We ran rVV10 on TiWB2 [Amm2] and found that its near-Fermi-level density of states (DOS, window half-width ≈ 0.2 eV) is 0.210 states/eV per atom and its average Fermi velocity is 4.781 10⁵ m/s. When a two-dimensional (2D) nanosheet of Pt1 S6 Sn1 Ti1 [#8] (2L) is calculated with HSEsol, the calculated band gap E_g is 1.68 eV. When GeSi3C3Sn [Amm2] is calculated with DFT-PBEsol, the near-Fermi-level density of states (DOS, window half-width ≈ 0.2 eV) is 0.106 states/eV per atom, the isotropic shear modulus μ (Hill approximation) is 83.58 GPa, the aggregate Young's modulus Y (VRH) is 209.7 GPa, the isotropic Poisson ratio (VRH) is 0.254, the empirical Vickers hardness estimate is 12.62 GPa and the longitudinal sound speed in the polycrystalline material is 7.387 km/s. When a neutral O interstitial in AlBNP [R3m] (64-atom cell) is calculated with DFT (LDA), the calculated largest E_g near the Fermi energy is 0.640 eV and the calculated HOMO-LUMO gap is 0.640 eV. We ran DFT-PBEsol on As substituting for O (next to 2 Ge and 1 Pd) in a sheet of Pd2GeO6 (1 in 30) (remark: doubtful) and found that its calculated largest E_g near the Fermi energy is 0.662 eV. When the (10-10) surface of CsMnBr3 [P63/mmc] (19.6 Å film) is calculated with HISS (remark: not the ground state), the net magnetization is 1.00 μB per atom. When the (100) surface plane of Cu1 Fe1 Sb1 [#129] (film thickness 5.8 Å) is calculated with DFT-PBEsol, the work function φ is 4.51 eV. We ran DFT-HSE06 on the (110) surface plane of Cu2 Nb1 Zr3 [#123] (film thickness 9.3 Å) (remark: doubtful: it includes the strain energy of another functional's geometry) and found that its γ_surf is 1.69 J m⁻². When Ge1 P2 Zr4 [#11] is calculated with DFT-r2SCAN, the near-Fermi-level density of states (DOS, window half-width ≈ 0.4 eV) is 0.451 states/eV per atom. When a nickel substitutional on cobalt (NiCo) in B1 Co1 [#141] (1 out of 16) is calculated with DFT-HSE06 (remark: doubtful: it includes the strain energy of another functional's geometry), the substitutional energy is -0.48 eV. We ran r2SCAN-L on Ca2 Pb4 S3 Se3 [#47] and found that its conduction-band effective mass is 0.30 m_e. When Co substituting for V in MgV2O4 [I41/amd] (1 in 8) is calculated with DFT-PBEsol, the substitutional energy is 3.05 eV. We ran DFT-r2SCAN on Ge substituting for Co in Co2HfSi2 [I4/mmm] (1 in 10) and found that its near-Fermi-level density of states (DOS, window half-width ≈ 0.4 eV) is 0.498 states/eV per atom. When a tantalum substitutional on hafnium (TaHf) in Hf1 Nb1 Zn2 [#123] (1 out of 8) is calculated with DFT-HSE06, the near-Fermi-level density of states (DOS, window half-width ≈ 0.4 eV) is 0.418 states/eV per atom. We ran SevenNet-l3i5 (machine-learned potential) on Ca2 Fe2 Ge2 N1 [#12] and found that its enthalpy of formation is -0.56 eV/atom. When Mo1 Zr5 [#123] is calculated with MACE-MPA-0 (machine-learned potential), the C44 is 30.61 GPa, the isotropic Poisson ratio (VRH) is 0.386, the longitudinal sound speed in the polycrystalline material is 4.343 km/s, the speed of sound (shear waves, polycrystal) is 1.875 km/s and the elastic Debye temperature θ_D is 225.8 K. We ran DFT-r2SCAN on Ca3 In4 O9 [#155] and found that its volume is 13.9 Å^3/atom. When Al1 Ge4 Hf2 [#115] is calculated with TM, the near-Fermi-level density of states (DOS, window half-width ≈ 0.4 eV) is 0.269 states/eV per atom. When Ir2ZnAl [P4/mmm] is calculated with DFT-r2SCAN, the cell length a is 2.991 Å, the cell length c is 6.007 Å, the crystal density is 14.73 g cm⁻³, the avg. NN distance r_NN is 2.585 Å and the average bond length from Al to its 8 closest atoms is 2.577 Å. We ran HLE16 on GaAl2P2Sb [I-4m2] (remark: doubtful) and found that its conduction-band effective mass is 0.18 m_e. We ran DFT (LDA) on Rh1 Ta8 [#139] and found that its near-Fermi-level density of states (DOS, window half-width ≈ 0.4 eV) is 0.915 states/eV per atom. When a lanthanum substitutional on barium (LaBa) in Ba2 Ga1 Sr1 [#123] (1 out of 16) is calculated with DFT-r2SCAN, the near-Fermi-level density of states (DOS, window half-width ≈ 0.4 eV) is 0.971 states/eV per atom. We ran optB88-vdW on the (010) surface plane of In1 Pt5 [#65] (film thickness 11.9 Å) and found that its near-Fermi-level density of states (DOS, window half-width ≈ 0.2 eV) is 0.986 states/eV per atom. We ran DFT-PBEsol on Al1 Fe1 Hf1 Rh1 [#216] and found that its enthalpy of formation is -0.73 eV/atom.